1. a Si vacancy with added 2 H near the interface of amorphous SiO2 on amorphous InGaZnO4, 1.8 Å into the amorphous SiO2 from interface 1: r2SCAN meta-GGA (remark: one site in one model; a metastable level in HSE06; includes a wider rearrangement of the stack; the same calculation in HSE06 missed its lab check) (+2/+1) charge transition level above the VBM of amorphous InGaZnO4 0.49 eV, (+1/0) charge transition level above the VBM of amorphous InGaZnO4 0.57 eV
2. interstitial O atom in the vicinity of the a-Al2O3/a-InGaZnO4 interface, 0.9 Å into the amorphous Al2O3 from interface 2, bonded to 2 O at charge +2, bonded to 3 Al at charge -2: HSE06 hybrid DFT (remark: one site in one model; a metastable level; this method missed its lab check) (-1/-2) charge transition level above the VBM of amorphous InGaZnO4 1.82 eV, E_CBM(a-InGaZnO4) − ε(-1/-2) 0.80 eV, (-1/-2) charge transition level above the VBM of amorphous Al2O3 1.66 eV, E_CBM(a-Al2O3) − ε(-1/-2) 3.78 eV